Calculated properties

1. Fd-3m Si(110) on Pnma YScO3(100): r2SCAN+rVV10 with HSE06 band edges valence band offset ΔE_v (positive if lower in YScO3) 4.31 eV, conduction band offset ΔE_c (positive if lower in YScO3) -0.874 eV
2. RbF (100) [Fm-3m]/Si3Ge (110) [P-4m2] [diamond structure (100)] heterostructure: r2SCAN+rVV10 with HSE06 band edges valence band offset ΔE_v (positive if lower in Si3Ge) -6.10 eV, conduction band offset ΔE_c (positive if lower in Si3Ge) 0.819 eV
3. GaSb (111)A [F-43m]/Al2O3 (0001) [R-3c] heterostructure: r2SCAN+rVV10 with HSE06 band edges valence band offset ΔE_v (positive if lower in Al2O3) 4.82 eV, conduction band offset ΔE_c (positive if lower in Al2O3) -2.76 eV
4. LiBr (110) [Fm-3m]/BaTiO3 (11-20) [R3m] heterostructure, fit 2: r2SCAN+rVV10 with HSE06 band edges valence band offset ΔE_v (positive if lower in BaTiO3) -0.503 eV, conduction band offset ΔE_c (positive if lower in BaTiO3) 1.96 eV
5. ZnF2 (110) [P4_2/mnm]/SrMg2As2 (0001) [P-3m1] heterostructure: r2SCAN+rVV10 with HSE06 band edges valence band offset ΔE_v (positive if lower in SrMg2As2) -5.17 eV, conduction band offset ΔE_c (positive if lower in SrMg2As2) -0.876 eV
6. LiF (100) [Fm-3m]/SrN2O6 (100) [Pa-3] heterostructure: r2SCAN+rVV10 with HSE06 band edges valence band offset ΔE_v (positive if lower in SrN2O6) -0.699 eV, conduction band offset ΔE_c (positive if lower in SrN2O6) 5.37 eV
7. PbI2 (0001) [P6_3mc] [4H polytype]/RbLuS2 (10-14) [R-3m] heterostructure, fit 2: r2SCAN+rVV10 with HSE06 band edges valence band offset ΔE_v (positive if lower in RbLuS2) -1.32 eV, conduction band offset ΔE_c (positive if lower in RbLuS2) -2.35 eV
8. MgO (100) [Fm-3m]/La2O2Se (0001) [P-3m1] heterostructure: r2SCAN+rVV10 with HSE06 band edges valence band offset ΔE_v (positive if lower in La2O2Se) -1.40 eV, conduction band offset ΔE_c (positive if lower in La2O2Se) 2.04 eV
9. ScAlO3 (100) [Pnma]/Sr4As2O (001) [I4/mmm] heterostructure: r2SCAN+rVV10 with HSE06 band edges valence band offset ΔE_v (positive if lower in Sr4As2O) -3.40 eV, conduction band offset ΔE_c (positive if lower in Sr4As2O) 1.39 eV
10. YCuO2 (11-22) [P6_3/mmc]/PbS (100) [Fm-3m] heterostructure: r2SCAN+rVV10 with HSE06 band edges valence band offset ΔE_v (positive if lower in PbS) -1.21 eV, conduction band offset ΔE_c (positive if lower in PbS) 2.28 eV
11. ZnS (110) [F-43m]/NaHoS2 (0001) [R-3m] heterostructure, fit 4: r2SCAN+rVV10 with HSE06 band edges (remark: 4f levels left out) valence band offset ΔE_v (positive if lower in NaHoS2) -2.55 eV, conduction band offset ΔE_c (positive if lower in NaHoS2) -2.25 eV
12. LaOCl (001) [P4/nmm]/SiGe (110) [F-43m] heterostructure: r2SCAN+rVV10 with HSE06 band edges valence band offset ΔE_v (positive if lower in SiGe) -2.97 eV, conduction band offset ΔE_c (positive if lower in SiGe) 1.63 eV
13. TiO2 (100) [P4_2/mnm]/SrZrO3 (100) [Pm-3m] heterostructure: r2SCAN+rVV10 with HSE06 band edges valence band offset ΔE_v (positive if lower in SrZrO3) 0.200 eV, conduction band offset ΔE_c (positive if lower in SrZrO3) -1.27 eV
14. InBr (110) [Cmcm]/InI (010) [Cmcm] heterostructure: r2SCAN+rVV10 with HSE06 band edges valence band offset ΔE_v (positive if lower in InI) -0.000711 eV, conduction band offset ΔE_c (positive if lower in InI) -0.111 eV
15. PbBrF (001) [P4/nmm]/InBr (010) [Cmcm] heterostructure: r2SCAN+rVV10 with HSE06 band edges valence band offset ΔE_v (positive if lower in InBr) -3.30 eV, conduction band offset ΔE_c (positive if lower in InBr) -1.35 eV
16. ZnTe (111)B [F-43m]/Li2Se (111) [Fm-3m] heterostructure, fit 3: r2SCAN+rVV10 with HSE06 band edges valence band offset ΔE_v (positive if lower in Li2Se) 0.688 eV, conduction band offset ΔE_c (positive if lower in Li2Se) -0.954 eV